Computed values

| crystal | functional | remark | P_Ir–V_Ir pair migration barrier along [1$\bar{1}$0] [eV] | P_Ir–V_Ir pair migration barrier along [11$\bar{1}$] [eV] | migration energy of the P interstitial or interstitialcy along [1$\bar{1}$0] [eV] | migration energy of the P interstitial or interstitialcy along [11$\bar{1}$] [eV] |
|---|---|---|---|---|---|---|
| intergranular phosphorus diffusion along the Σ3(112)[1$\bar{1}$0] symmetrical tilt boundary in fcc iridium | RPBE | the same calculation in r2SCAN missed its lab check | 1.27 | 1.46 | 1.07 | 3.16 |